Simulation summary

Sr3Ti2SnO9 (space group P4/mmm)
functional: optB88-vdW
average electron effective mass: 0.63 m_e

sodium lithium niobium oxide (NaLiNb2O6) (space group R3), under biaxial strain of +0.5% in the (0001) plane
functional: PBE
remark: doubtful: the k-points may have missed a band edge, or a crossing of bands
average electron effective mass: 1.26 m_e

zinc-blende boron monophosphide
functional: PBE+D4
average electron effective mass: 0.31 m_e
experiment: electron mass = 0.67 m_e (zincblende, 300 K)

BST 50/50 (space group P4mm), +1.6% strain along [110], no Poisson relaxation
functional: revPBE
average electron effective mass: 0.60 m_e